Mn3AgN in C222 / PBEsol / a-axis length 5.521 Å / unit-cell edge length b 5.523 Å / c 3.786 Å
B1 YSb, (110) facet, film thickness 13.0 Å / optB88-vdW / surface energy per unit area 1.23 J/m2
TaSi4C5 in P3m1, N substituting for C (site 3 of 5), 1 in 20 / r2SCAN / a-axis length 3.122 Å / c 13.12 Å / mean dopant-site bond length (CN = 4) 1.976 Å / change in cell volume per atom -0.590 %
ZrCl, 2D form / PBE (remark: doubtful) / D(E) averaged from about 0.4 eV below to about 0.4 eV above EF 0.238 states/eV per atom
Sn3GeSe4 in Pm-3m / rev-vdW-DF2 / highest phonon frequency at q = 0 for the cell used in the calculation 99.42 1/cm
ThRhAl in P31m, neutral B interstitial, 27-atom cell, from the pure elements / r2SCAN / defect formation energy 1.30 eV
Cu2Al3 in P-3m1, In_Cu, 1/12 substitution / rVV10 (remark: doubtful: it includes the strain energy of another functional's geometry) / energy of substitution 2.45 eV
ordered Sn0.25Ge0.125Si0.625 in Cm, neutral V_Si (site 3 of 3), vs. pure elements, 32 atoms/cell / PBE / defect formation energy 1.77 eV